Compound, System, Theory, Highest occupied orbital energy of the initial slab on the absolute vacuum scale [eV], Lowest unoccupied level of the slab relative to the vacuum level before reaction [eV], Dipole change Δμ per cell along the outward surface normal (TS minus starting surface) [e Å]
single-silanol-terminated (101) surface of α-cristobalite SiO2 with a hydroxyl density of 4.9 nm⁻², "etch step (*NH)2(*O)SiF + HCl(g) → (*NH)2SiClF + *OH (HCl breaking the Si-O back bond; NH in place of two of the site's O neighbours), 1.63 nm² supercell", r²SCAN+rVV10, -7.32, -1.47, -0.36